Calculated properties

## InGa₂P₂Sb (Imm2)
DFT (PBEsol) results
remark: without LO-TO splitting
top optical phonon: 328 cm⁻¹

## L10 VRh(101) surface, 6.5 Å slab
r2SCAN+rVV10 results
density of states within about 0.2 eV of the Fermi level: 1.133 states/eV per atom

## Hf₂CN₄(101̄1) surface (P3̄m1), 8.5 Å slab
HISS+SOC results
remark: doubtful: it includes the strain energy of another functional's geometry
surface energy: 1.02 J/m²

## RbAlF₂Cl₂ (P4/mmm)
SCAN+rVV10 results
volume: 18.8 Å³ per atom